Calculated properties

molecular O₂ interstitial defect in amorphous InZnO (In/Zn = 1/5)
functional: HISS
remark: a learned potential made the glass; not checked against measurements, and a related check on crystals missed
standard deviation over sites beside voids of the effective correlation energy U: 0.75 eV

molecular O₂ interstitial defect in amorphous GaZnO (Ga/Zn = 5/1)
functional: HSE06 hybrid DFT
remark: a learned potential made the glass; not checked against measurements, and a related check on crystals missed
standard deviation over sites beside voids of the effective correlation energy U: 0.31 eV